- OH-terminated α-cristobalite SiO2(101), 4.9 single SiOH/nm², reaction O-Si(SiCl3)Cl2* + NH3 → O-Si(SiCl3)Cl(NH2)* + HCl (co-reactant's ligand exchange; following O-H* + Si2Cl6 → O-Si(SiCl3)Cl2* + HCl; the grafted Si is bonded to one O of the surface; SiCl3 = trichlorosilyl), 1.63 nm² supercell: rev-vdW-DF2//r2SCAN+rVV10 (remark: r2SCAN+rVV10 missed its lab check on barriers; the saddle covers only part of the step) activation barrier (from the adsorbed state) 0.65 eV, transition-state energy (relative to the separated reactants) -0.19 eV, reverse barrier (from an intermediate) 0.56 eV, overall barrier (largest rise from any state to a later one, desorption included) 0.98 eV